Simulation summary

1. La₃Zn₂(101) slab (No. 139), 7.3 Å thick layer: r²SCAN+rVV10 E_surf 1.1 J/m2
2. InAlI4 (P21/m), neutral In vacancy, 24-atom cell: LDA total spin magnetic moment of the cell 1.002 μ_B, maximum local spin moment 0.252 μ_B
3. ZrAuZn₂(110) slab (No. 225), 9.0 Å thick layer: r²SCAN+SOC (remark: doubtful) D(E) averaged from about 0.2 eV below to about 0.2 eV above EF 0.458 states/eV per atom
4. ZrTi₂V₂N₅(001) slab (No. 139), 10.6 Å thick layer: r²SCAN+SOC work function Φ 3.0 eV
5. PtCu₈(001) slab (No. 139), 7.3 Å thick layer: HSE06 (remark: doubtful: it includes the strain energy of another functional's geometry) E_surf 1.4 J/m2
6. Hf₂CrN₃ (No. 71): HSE12s magnetic moment per atom 0.5 μB/atom
7. Y₅PtS₄ (No. 139): PBEsol (remark: without LO-TO splitting) highest-frequency Γ mode without LO–TO splitting 302 1/cm
8. Cd₂HgS₂Se(100) slab (No. 36), 6.3 Å thick layer: PBEsol VBM depth below vacuum 5.8 eV
9. RhCo₄ (No. 166): PBEsol (remark: without LO-TO splitting) highest-frequency Γ mode without LO–TO splitting 283 1/cm
10. Al₂AsBi (No. 122): PBEsol formation energy -0.1 eV atom⁻¹
11. Sr₂BaBN₃ (No. 123): MN15 calculated band-gap energy 2.0 eV
12. FeCo₂PtNi₄ (No. 99), neutral Fe-on-Co antisite, periodic cell with 32 atoms: v2-sregTM D(E) averaged from about 0.4 eV below to about 0.4 eV above EF 0.902 states/eV per atom, degree of spin polarisation around EF -53.96 %, total spin magnetic moment of the cell 37.89 μ_B, maximum local spin moment 2.809 μ_B
13. LaYAgAl (F-43m), neutral Ag-on-Al antisite, 32-atom cell: r²SCAN (remark: doubtful: the cell's symmetry or starting geometry may have kept it from a lower structure) mean radial displacement of the defect's first coordination shell (positive outward) -0.012 Å, largest atomic shift in the host crystal 0.035 Å
14. RbScTe₂ (No. 166): r²SCAN unit-cell parameter a 4.332 Å, c-axis length 25.34 Å
15. Ta₄Nb₄AsP₇ (No. 8), neutral Ta-on-Nb antisite (site 3 of 4), supercell size: 32 atoms, reference: pure elements: LDA (remark: doubtful: it includes the strain energy of another functional's geometry) formation enthalpy 0.2 eV
16. LaTiAlGe2 (I-4m2), (100) surface, 6.1 Å film: LDA calculated band-gap energy 0.0 eV
17. SrPt₂Zn₃ (No. 191): r²SCAN D(E) averaged from about 0.4 eV below to about 0.4 eV above EF 0.346 states/eV per atom
18. CaY₃Zr₂N₆ (No. 12): PBEsol (remark: without LO-TO splitting) highest-frequency Γ mode without LO–TO splitting 575 1/cm
19. MgScTiS₄ (No. 74), neutral Mg vacancy, periodic cell with 28 atoms: r²SCAN mean radial displacement of the defect's first coordination shell (positive outward) -0.006 Å, largest atomic shift in the host crystal 0.228 Å
20. NaGdS₂ (No. 166), neutral Na vacancy, periodic cell with 28 atoms: HSE12 total spin magnetic moment of the cell 48 μ_B, maximum local spin moment 6.877 μ_B
21. TiTa3Mn8 (P3m1), Zr substituting for Ta (next to 12 Mn, 3 Ta and 1 Ti), 1 in 9: OFR2 (remark: doubtful) total spin magnetic moment of the cell 17.45 μ_B
22. Ta₅Ru₆Pt (No. 71): MACE-MPA-0 (machine-learned potential) formation energy -0.4 eV atom⁻¹
23. TiAu₄(101) slab (No. 87), 6.7 Å thick layer: HSE06 work function Φ 4.9 eV
24. Ta₂CSb₂ (No. 166): LDA D(E) averaged from about 0.2 eV below to about 0.2 eV above EF 0.442 states/eV per atom
25. Ga₄GeSb₂Te (No. 121): PBEsol wavenumber of the lowest-lying optical phonon at the Brillouin zone centre (negative if imaginary) 52.13 1/cm
26. Y₂RhSi₂, (100)-oriented film, thickness t ≈ 13 Å (ordered-cell indices), Lu substitution at the outermost Y sites: AM05 work function Φ 3.3 eV
27. CrTiHfN₃ (No. 156), neutral Ti vacancy, periodic cell with 24 atoms: PBEsol+DMFT (remark: not the ground state) largest screened d-shell local moment in the paramagnetic phase 2.623 μ_B, maximum equal-time d-shell moment 2.914 μ_B
28. MnPd2In (Fm-3m), (110) surface, 6.7 Å film: r²SCAN work function Φ 4.4 eV
29. hexagonal ZrO, Ag at the Zr position (6-fold site), on 1 of 18 sublattice sites: PBEsol ΔE_sub 4.8 eV
30. TiTaW₄ (No. 65): PBEsol D(E) averaged from about 0.2 eV below to about 0.2 eV above EF 0.656 states/eV per atom, GH 104.8 GPa, modulus of elasticity (Hill average) 276.8 GPa, Poisson's ratio (Hill) 0.321, longitudinal sound velocity vl (polycrystalline) 4.865 km/s, vt (polycrystal) 2.500 km/s
31. Ti6InGaO2 (Amm2): MACE-MPA-0 (machine-learned potential) GH 65.13 GPa, modulus of elasticity (Hill average) 170.2 GPa, maximum zone-centre vibrational frequency of the computational cell 437.8 1/cm, E_mix (ref. Ti₃GaO and Ti₃InO, both Cmcm) 7.012 meV/atom, Poisson's ratio (Hill) 0.307, longitudinal sound velocity vl (polycrystalline) 6.296 km/s
32. InGa₃Al₄As₈ (No. 5): HSE06 calculated maximum gap around the Fermi energy 1.663 eV, calculated energy gap between occupied and unoccupied states 1.663 eV